Computed values

m-HfO2, substitutional Si impurity at the Hf site, M_tot = 0 μ_B at q = 0, M_tot = 1 μ_B at q = -1, metastable state at q = 0 / DFT (r2SCAN) / mass-weighted displacement ΔQ between the charge states (0/-1) 6.29 amu^½ Å / largest displacement of an atom between the charge states (0/-1) 0.68 Å
α-quartz SiO2 (space group P3221), vacancy of Si, net spin 0 μB at charge 0 and 1 μB at charge -1, in a metastable form at charge 0 / DFT (r2SCAN) (remark: may be a broken-symmetry spin state; one charge is never the lowest (negative U)) / mass-weighted displacement ΔQ between the charge states (0/-1) 6.19 amu^½ Å / largest displacement of an atom between the charge states (0/-1) 0.49 Å
Si, substitutional Ni dopant, total magnetic moment 1 μB for q = -1 and 2 μB for q = -2 / hybrid DFT (HSE06) (remark: the spin is unsure) / mass-weighted displacement ΔQ between the charge states (-1/-2) 1.66 amu^½ Å / largest displacement of an atom between the charge states (-1/-2) 0.10 Å
4H-SiC, Ta in an interstitial position, total magnetic moment 1 μB for q = +2 and 0 μB for q = +1 / hybrid DFT (HSE06) / mass-weighted displacement ΔQ between the charge states (+2/+1) 1.29 amu^½ Å / largest displacement of an atom between the charge states (+2/+1) 0.08 Å
beta-Si3N4, N antisite on the Si site, total magnetic moment 1 μB for q = +2 and 0 μB for q = +1 / DD-r2SCAN / mass-weighted displacement ΔQ between the charge states (+2/+1) 4.30 amu^½ Å / largest displacement of an atom between the charge states (+2/+1) 0.73 Å
beta-Ga2O3 (space group C2/m), As on O's site, on the O site with 3 Ga neighbours at a mean 1.87 Å, net spin 0 μB at charge +1 and 1 μB at charge 0, in a metastable form at charge 0 / DD-r2SCAN (remark: one charge is never the lowest (negative U)) / mass-weighted displacement ΔQ between the charge states (+1/0) 3.55 amu^½ Å / largest displacement of an atom between the charge states (+1/0) 0.47 Å
GaN, substitutional Re impurity at the Ga site, total magnetic moment 2 μB for q = +2 and 1 μB for q = +1 / DFT (r2SCAN) / mass-weighted displacement ΔQ between the charge states (+2/+1) 2.08 amu^½ Å / largest displacement of an atom between the charge states (+2/+1) 0.12 Å